Simulation summary

Q: What does DFT (r2SCAN) give for NaHgIn intermetallic (P6̄m2)?
A: The 450 nm reflectance is 58 %, the 550 nm reflectance is 81 %, the 633 nm reflectance is 81 % and the 650 nm reflectance is 81 %.

Q: What does DFT (r2SCAN) give for Hf₃Rh₅ intermetallic (Cmmm)?
A: The 450 nm reflectance is 47 %, the 550 nm reflectance is 51 %, the 633 nm reflectance is 53 % and the 650 nm reflectance is 54 %.

Q: What does DFT (r2SCAN) give for V₃SiC (Cmcm)?
A: The 450 nm reflectance is 47 %, the 550 nm reflectance is 52 %, the 633 nm reflectance is 57 % and the 650 nm reflectance is 58 %.

Task: estimate the DFT (r2SCAN) result for Zr₉Mo₄Rh intermetallic (P6₃/mmc).
Answer: 450 nm reflectance 57 %, 550 nm reflectance 58 %, 633 nm reflectance 62 % and 650 nm reflectance 63 %

Task: estimate the DFT (r2SCAN) result for the palladium copper antimonide PdCu₄Sb (F4̄3m).
Answer: 450 nm reflectance 56 %, 550 nm reflectance 66 %, 633 nm reflectance 70 % and 650 nm reflectance 68 %

Task: estimate the DFT (r2SCAN) result for Mg₃Pt₃Al intermetallic (Cmmm).
Answer: 450 nm reflectance 52 %, 550 nm reflectance 58 %, 633 nm reflectance 68 % and 650 nm reflectance 69 %

Q: What does DFT (r2SCAN) give for the barium gold indium germanide Ba₂Au₃In₄Ge (P4̄m2)?
A: The 450 nm reflectance is 52 %, the 550 nm reflectance is 57 %, the 633 nm reflectance is 62 % and the 650 nm reflectance is 62 %.

Task: estimate the DFT (r2SCAN) result for Ba₃Mg₇Pt₄ intermetallic (C2/m).
Answer: 450 nm reflectance 50 %, 550 nm reflectance 61 %, 633 nm reflectance 61 % and 650 nm reflectance 62 %

Task: estimate the DFT (r2SCAN) result for GaVS2 (P-6m2).
Answer: 450 nm reflectance 59 %, 550 nm reflectance 51 %, 633 nm reflectance 50 % and 650 nm reflectance 51 %

Task: estimate the r²SCAN+rVV10 result for the lithium titanium sulfide LiTi₃S₆ (P3̄m1).
Answer: 450 nm reflectance 28 %, 550 nm reflectance 38 %, 633 nm reflectance 42 % and 650 nm reflectance 40 %

Q: What does DFT (r2SCAN) give for Ta₂NiRh₂ intermetallic (Cmc2₁)?
A: The 450 nm reflectance is 51 %, the 550 nm reflectance is 48 %, the 633 nm reflectance is 47 % and the 650 nm reflectance is 48 %.

Q: What does DFT (r2SCAN) give for the titanium platinum oxide Ti₃PtO (Cmcm)?
A: The 450 nm reflectance is 51 %, the 550 nm reflectance is 58 %, the 633 nm reflectance is 59 % and the 650 nm reflectance is 60 %.

Task: estimate the DFT (r2SCAN) result for the hafnium molybdenum nitride HfMoN (P4/nmm).
Answer: 450 nm reflectance 47 %, 550 nm reflectance 38 %, 633 nm reflectance 47 % and 650 nm reflectance 48 %

Q: What does DFT (r2SCAN) give for V₃NiRu₄ intermetallic (I4/mmm)?
A: The 450 nm reflectance is 65 %, the 550 nm reflectance is 65 %, the 633 nm reflectance is 67 % and the 650 nm reflectance is 67 %.

Task: estimate the r²SCAN+rVV10 result for Y₈Si₃Te₄Se (R3̄m).
Answer: 450 nm reflectance 31 %, 550 nm reflectance 33 %, 633 nm reflectance 37 % and 650 nm reflectance 38 %

Task: estimate the DFT (r2SCAN) result for MgAgAu₁₄ intermetallic (P4/mmm).
Answer: 450 nm reflectance 42 %, 550 nm reflectance 67 %, 633 nm reflectance 90 % and 650 nm reflectance 91 %

Q: What does DFT (r2SCAN) give for Y₃NbAl₈ intermetallic (R3m)?
A: The 450 nm reflectance is 56 %, the 550 nm reflectance is 58 %, the 633 nm reflectance is 59 % and the 650 nm reflectance is 59 %.

Q: What does DFT (r2SCAN) give for BiSc₄AsSe₂ (P2/m)?
A: The 450 nm reflectance is 35 %, the 550 nm reflectance is 34 %, the 633 nm reflectance is 34 % and the 650 nm reflectance is 34 %.

Q: What does r²SCAN+rVV10 give for the radium magnesium arsenide Ra₃Mg₂As₄ (C2/m)?
A: The 450 nm reflectance is 36 %, the 550 nm reflectance is 34 %, the 633 nm reflectance is 31 % and the 650 nm reflectance is 31 %.

Task: estimate the DFT (r2SCAN) result for the calcium nickel silicide CaNi₅Si₃ (Cmcm).
Answer: 450 nm reflectance 51 %, 550 nm reflectance 56 %, 633 nm reflectance 60 % and 650 nm reflectance 59 %

Task: estimate the r²SCAN+rVV10 result for the praseodymium cobalt iodide Pr₂Co₂I (P6₃/mmc).
Answer: 450 nm reflectance 46 %, 550 nm reflectance 47 %, 633 nm reflectance 45 % and 650 nm reflectance 44 %

Q: What does DFT (r2SCAN) give for ZrRuAl₂ intermetallic (P4/mmm)?
A: The 450 nm reflectance is 42 %, the 550 nm reflectance is 37 %, the 633 nm reflectance is 39 % and the 650 nm reflectance is 41 %.

Q: What does DFT (r2SCAN) give for the strontium palladium germanide SrPdGe₂ (R3̄m)?
A: The 450 nm reflectance is 41 %, the 550 nm reflectance is 44 %, the 633 nm reflectance is 48 % and the 650 nm reflectance is 49 %.

Q: What does DFT (r2SCAN) give for CrRuRh₂ intermetallic (I4/mmm)?
A: The 450 nm reflectance is 67 %, the 550 nm reflectance is 72 %, the 633 nm reflectance is 74 % and the 650 nm reflectance is 75 %.

Task: estimate the DFT (r2SCAN) result for V12PtSi3 (Pmmm).
Answer: 450 nm reflectance 59 %, 550 nm reflectance 63 %, 633 nm reflectance 64 % and 650 nm reflectance 64 %

Q: What does DFT (r2SCAN) give for BaAu₂In₂ intermetallic (I4/mmm)?
A: The 450 nm reflectance is 48 %, the 550 nm reflectance is 66 %, the 633 nm reflectance is 65 % and the 650 nm reflectance is 65 %.

Q: What does DFT (r2SCAN) give for SrLa2Co (R-3m)?
A: The 450 nm reflectance is 53 %, the 550 nm reflectance is 52 %, the 633 nm reflectance is 57 % and the 650 nm reflectance is 58 %.

Q: What does DFT (r2SCAN) give for ZrRhPdZn (I-4m2)?
A: The 450 nm reflectance is 49 %, the 550 nm reflectance is 50 %, the 633 nm reflectance is 51 % and the 650 nm reflectance is 51 %.

Q: What does DFT (r2SCAN) give for Y₃Mg₃Rh₂Zn intermetallic (P6̄2m)?
A: The 450 nm reflectance is 61 %, the 550 nm reflectance is 60 %, the 633 nm reflectance is 59 % and the 650 nm reflectance is 59 %.

Q: What does DFT (r2SCAN) give for Pu3SnH (Pm-3m)?
A: The 450 nm reflectance is 41 %, the 550 nm reflectance is 53 %, the 633 nm reflectance is 54 % and the 650 nm reflectance is 54 %.

Q: What does DFT (r2SCAN) give for ScHf₃Rh₄ intermetallic (Pmmm)?
A: The 450 nm reflectance is 31 %, the 550 nm reflectance is 37 %, the 633 nm reflectance is 55 % and the 650 nm reflectance is 57 %.

Task: estimate the DFT (r2SCAN) result for Hf₄RhIr₃ intermetallic (I4/mmm).
Answer: 450 nm reflectance 35 %, 550 nm reflectance 43 %, 633 nm reflectance 53 % and 650 nm reflectance 54 %